Simulation summary

Sn₂CGe (P4̄m2) by optB88-vdW → formation energy 0.70 eV per atom
Cu3Au-type PdCu₃, P4/mmm starting geometry (form 2) by LDA (remark: doubtful: it includes the strain energy of another functional's geometry) → energy relative to the P4/mmm (form 1) structure 4.82 meV/atom
Mo (Im-3m) by EAM (force field) → shear modulus (Hill average) 123.7 GPa, Young's modulus (Hill average) 320.4 GPa, elastic constant C11 449.4 GPa, elastic constant C12 167.1 GPa, elastic constant C44 113.2 GPa [lab value: shear modulus 123 GPa (isotropic-solid value), Young's modulus 324 GPa (wire), C11 460 GPa (bcc, single crystal, 298 K), C12 176 GPa (bcc, single crystal, 298 K), C44 110 GPa (single crystal, 293 K, ultrasonic)]
Y₂Mo₂O₇ pyrochlore by GGA-PBEsol → density of states within about 0.4 eV of the Fermi level 0.305 states/eV per atom, spin polarisation near the Fermi level 74.11 %, largest spin moment on one atom 1.686 μB
ZrMoS₄ (P6̄m2) by GFN1-xTB (tight binding) (remark: doubtful: it relaxed to a cell whose proportions differ from the given one's by over 8%) → lowest optical phonon at the zone centre (negative if imaginary) 25.39 cm⁻¹
MnPdPtNi (Pmmm), at 16 GPa by GGA-PBE → density of states at the Fermi level 0.869 states/eV per atom, mean Fermi velocity 3.295 10⁵ m/s, spin polarisation near the Fermi level 6.56 %, largest spin moment on one atom 3.483 μB
KLiTa₂O₆ (R32) by AM05 → mean electron effective mass 0.47 electron masses
Ga₄TeSe₃ (P3m1), -0.5% [0001] uniaxial strain by GGA-PBEsol → hole mass (harmonic mean over directions) 0.111 m_e
AlCrO₃ (R3c) by PBE+U → calculated band gap 2.90 eV
In₂AuSb₃ (Imm2) by GGA-PBE → calculated band gap 0.00 eV
Au (Im3̄m) by LDA → mean Fermi velocity 14.21 10⁵ m/s, elastic constant C11 183.1 GPa, elastic constant C12 193.8 GPa, elastic constant C44 76.16 GPa
Pb₂ZrTaO₆ (P4/mmm) by MACE-MPA-0 (machine-learned potential) → volume 14.3 Å³ per atom
Rb₄Au₇Sn₂ (R3̄m), -0.75% [0001] uniaxial strain by PET-OMat-S (machine-learned potential) → energy relative to the unstrained cell 0.259 meV/atom, uniaxial stress, positive in tension -0.350 GPa
SmOCl (P4/nmm), +1.6% biaxial strain in the (110) plane by GGA-PBEsol → lattice constant a 3.929 Å, lattice constant c 6.815 Å, density 6.372 g/cm³, mean distance to the nearest neighbour 2.542 Å, shortest distance from Sm to its first shell of neighbours 2.289 Å, longest distance from Sm to its first shell of neighbours 2.289 Å [lab value: unstrained SmOCl (PbFCl type, P4/nmm): a = 3.982, c = 6.721 Å]
HgZn2PBi (P4mm) by PBE+D3(BJ) (remark: doubtful) → density of states within about 0.2 eV of the Fermi level 0.299 states/eV per atom
Ca₂SnPBr₃ (P4/mmm), +1.5% [100] uniaxial strain by LDA → density of states within about 0.2 eV of the Fermi level 0.132 states/eV per atom
EuNb₃W₃Sn₅ (R3̄m) by PBE+U → largest spin moment on one atom 6.700 μB
CuPt-ordered InAlP₂ by GFN1-xTB (tight binding) → volume 23.8 Å³ per atom
ZrSnS₄, two-dimensional (2D) nanosheet, +2% in-plane uniaxial strain perpendicular to the shortest lattice vector, other dimensions fixed by HSE → electron affinity 6.15 eV
Cu₃Mn (Pmmm) by GGA-PBE (remark: not the ground state) → density of states within about 0.2 eV of the Fermi level 0.541 states/eV per atom, mean Fermi velocity 4.814 10⁵ m/s, spin polarisation near the Fermi level -48.81 %, largest spin moment on one atom 3.428 μB
HfN (P63/mmc), +1.2% uniaxial strain along [0001] by GGA-PBEsol → lattice constant a 3.124 Å, lattice constant c 5.465 Å, density 13.84 g/cm³, mean distance to the nearest neighbour 2.263 Å, shortest distance from N to its first shell of neighbours 2.263 Å, longest distance from N to its first shell of neighbours 2.263 Å [lab value: unstrained HfN (Fm-3m): density 14 g/cm³]
HfZrO₄ (Pmmn), +0.8% [100] uniaxial strain by SevenNet-l3i5 (machine-learned potential) → volume 11.5 Å³ per atom
GaScInN₃ (P3m1) by LDA → mean electronic relative permittivity 9.985, long-wavelength refractive index (mean over directions) 3.160
orthorhombic LaTiO₃ (Pnma), biaxially strained by +0.75% in the (001) plane by GGA-PBEsol (remark: doubtful: the average over energy may be far from the value at the Fermi level itself, and can even change the other way) → density of states within about 0.4 eV of the Fermi level 0.433 states/eV per atom